DFT (r2SCAN) run on Y₃Mg₂Ni₂ (Cmmm) finished: absolute value of eQV_zz/h at the nickel nucleus = 13.9 MHz, highest NQR transition frequency for Ni = 7.20 MHz
DFT (r2SCAN) run on Ca₂Cu₄SnSb₃ (P4̄m2) finished: Fermi-level density of states g(EF) in the presence of SOC = 0.28 per eV per atom
hybrid DFT (HSE06) run on LiZn₃F₈ (Cm) finished: maximum absolute local magnetic moment on Zn (atomic-sphere integration) = 0.17 μB, maximum absolute local magnetic moment on F (atomic-sphere integration) = 0.14 μB
r2SCAN+rVV10 run on AcCdBiO (P4/nmm) finished: mean atomic volume = 24.9 Å3/atom
DFT (r2SCAN) run on CeLu3Ru3 (R3m) finished: ε″ (interband, 0.5 eV) = 36, ε″ (interband, 0.75 eV) = 33, ε″ (interband, 1 eV) = 34, ε″ (interband, 1.25 eV) = 29, ε″ (interband, 1.5 eV) = 27, ε″ (interband, 2 eV) = 25
r2SCAN+rVV10 run on VSbO2F6 (P-1) finished: valence-band density-of-states effective mass = 19 m₀, 300 K effective density of valence-band states NV = 2.1e+21 cm^-3, energy separation between the two highest valence bands = 0.19 eV
r2SCAN+rVV10 shifted to the HSE06 gap run on LiAlS3O6Cl4 (Pnma) finished: refractive index extrapolated to infinite wavelength = 1.69, ion-clamped dielectric constant = 2.85, index of refraction n for 589 nm light = 1.72, zero-frequency electronic birefringence Δn(0) = 0.150, birefringence at 589 nm = 0.158, Abbe's number = 25
DFT (r2SCAN) run on ScPd₄In (C2/m) finished: Drude plasma energy ħΩ_p = 4.62 eV, root mean square (RMS) electron velocity on the Fermi surface = 6.24 ×10⁵ m/s, ρλ = 15.0 ×10⁻¹⁶ Ω m², lowest plasma frequency ωp = 4.32 eV, ωp,max = 5.10 eV, resistivity–mean free path product along the best axis = 12.3 ×10⁻¹⁶ Ω m²
DFT (r2SCAN) run on Y6Pt2N (P21/c) finished: 4d-projected electron count per Y site in the occupied bands = 1.9, mean energy of the filled yttrium 4d states measured from the Fermi level = -1.99 eV, 5d-projected electron count per Pt site in the occupied bands = 8.9, mean energy of the filled platinum 5d states measured from the Fermi level = -3.63 eV, 2p-projected electron count per N site in the occupied bands = 4.2, mean energy of the filled nitrogen 2p states measured from the Fermi level = -3.75 eV
DFT (r2SCAN) run on La6C2NSe3 (C2/m) finished: bare Drude plasma energy = 2.73 eV, lowest principal unscreened plasma frequency = 2.55 eV, lowest plasmon energy = 0.88 eV, optical transparency window width ΔE above the plasmon = 0.13 eV, total solar absorptance of an opaque surface = 71 %, visible light transmission (VLT) through a 10 nm film = 65 %
DFT (r2SCAN) run on Pd₉AgBi₂ (P4/mmm) finished: Fermi-level density of states g(EF) in the presence of SOC = 0.55 per eV per atom
r2SCAN+rVV10 shifted to the HSE06 gap run on DyPaS₄ (P2/m) finished: refractive index at 589 nm for light polarized almost perpendicular to the bc plane = 2.43, index of refraction along b at a wavelength of 589 nm = 2.74, n at 589 nm along the indicatrix axis 8° from the crystallographic c axis = 2.78
r2SCAN shifted to the HSE06 gap run on La2ScRhO6 (P21/c) finished: E_onset (direct absorption, α = 1/μm) = 3.85 eV, theoretical blueshift of the absorption onset from the bandgap = 0.25 eV, E_onset (direct absorption, α = 10/μm) = 4.35 eV, optical absorption coefficient for vertical transitions at a wavelength of 589 nm = 0.00 per μm, maximum theoretical PV efficiency for a 0.5-micrometer-thick absorber (direct absorption only) = 0.2 %
DFT (r2SCAN) run on Sc₂Co₂Sn₂C (C2/m) finished: Drude plasma energy ħΩ_p = 2.86 eV, root mean square (RMS) electron velocity on the Fermi surface = 2.92 ×10⁵ m/s, ρλ = 19.0 ×10⁻¹⁶ Ω m², lowest plasma frequency ωp = 1.99 eV, ωp,max = 3.29 eV, resistivity–mean free path product along the best axis = 14.7 ×10⁻¹⁶ Ω m²
DFT (r2SCAN) run on CaAu2Zn2Ga2 (R-3m) finished: ε″ (interband, 3 eV) = 9.9, ε″ (interband, 5 eV) = 4.9
DFT (r2SCAN) run on Hf2AuAl3 (R-3m) finished: ε″ (interband, 3 eV) = 13, ε″ (interband, 5 eV) = 13
DFT (r2SCAN) run on La₂IrPdP₂O₂ (P4̄m2) finished: N(EF) = 0.44 per eV per atom
r2SCAN+rVV10 run on Li₂CaIrCl₈ (P1̄) finished: maximum spin moment within an atomic sphere = 0.48 μB
hybrid DFT (HSE06) run on C₄H₅N₃O₅ (Cmc2₁) finished: theoretical band gap Eg = 3.71 eV
DFT (r2SCAN) run on Ta3Nb4Rh (P4/mmm) finished: bare Drude plasma energy = 5.89 eV, lowest principal unscreened plasma frequency = 4.65 eV, lowest plasmon energy = 21.52 eV, Q_LSP (−ε′/ε″) at 633 nm = 0.52, total solar absorptance of an opaque surface = 31 %, visible light transmission (VLT) through a 10 nm film = 22 %
DFT (r2SCAN) run on Rb₂AcReN₄ (Pmn2₁) finished: average net Bader charge per Rb atom = 0.80 e, average net Bader charge per Ac atom = 2.12 e, average net Bader charge per Re atom = 2.21 e, average net Bader charge per N atom = -1.48 e
r2SCAN+rVV10 shifted to the HSE06 gap run on KH₇C₃O₃ (C2/m) finished: refractive index at 589 nm for light polarized almost perpendicular to the bc plane = 1.59, index of refraction along b at a wavelength of 589 nm = 1.59, n at 589 nm along the indicatrix axis 9° from the crystallographic c axis = 1.62
DFT (r2SCAN) run on Sc4Mg3Au (P4/mmm) finished: G-modulus = 33.8 GPa, modulus of elasticity = 85.8 GPa, transverse contraction ratio = 0.27, calculated density = 4.23 g cm⁻³, bulk modulus = 60.8 GPa, universal anisotropy = 2.2
DFT (r2SCAN) run on Na₂BeSiSe₄ (I4̄) finished: mean atomic volume = 23.5 Å3/atom
DFT (r2SCAN) run on La2MgAg3Sn4 (P-4m2) finished: ε″ (interband, 3 eV) = 15, ε″ (interband, 5 eV) = 6.0
DFT (r2SCAN) run on Hf₂Ti₂N₃ (C2/m) finished: ε′(633 nm) = 3.7, ε2 at 633 nm = 16
r2SCAN+rVV10 run on AlSe (P6₃mc) finished: in-plane (ab) hole effective mass = 3.1 m₀, effective mass of holes in the c direction = 0.21 m₀
DFT (r2SCAN) run on Nb₂Ru₃Ga (P4/mmm) finished: CIELAB lightness L* = 80, CIE a* = 0.00, colour coordinate b* = 0.00, chroma (C*ab) = 0.00
DFT (r2SCAN) run on Sc₂Pt₄InGe (Amm2) finished: optical reflectivity R at 450 nm = 44 %, optical reflectivity R at 550 nm = 48 %, optical reflectivity R at 633 nm = 51 %, optical reflectivity R at 650 nm = 52 %
hybrid DFT (HSE06) run on Ba₂MnO₃F (P4/nmm) finished: theoretical band gap Eg = 0.61 eV
DFT (r2SCAN) run on TiNb7 (I4/mmm) finished: formation energy from the elements = 0.02 eV per atom
DFT (r2SCAN) run on La₃RhAg₂In₃ (P6̄2m) (remark: metallic, and in good metals electrons carry most of the heat) finished: Pugh ratio (K/G) = 3.04, longitudinal wave velocity = 3.49 km s⁻¹, sound velocity vT (shear mode) = 1.67 km s⁻¹, mean sound velocity vm = 1.88 km s⁻¹, Debye temp. = 191 K, glass limit of κ_lat = 0.44 W/m·K